Computed values

Formula & Case & Functional & Lowest Wiberg bond order from As to the ligand's alcohol O & Highest Wiberg bond order from As to the ligand's alcohol O & WBI(As–O_carboxyl) & WBI_min(As–OH) & max. WBI(As–OH) \\
\hline
[As(C4H3O6)(OH)3]− in water & octahedral, singlet, ligand bound by 2 alcohol O and 1 carboxyl O, protonated at carboxyl O; ligand, in any protonation state: L-tartrate & ωB97M-V/SMD//B3LYP-D4 with no outer waters & 0.55 & 0.58 & 0.42 & 0.64 & 0.68 \\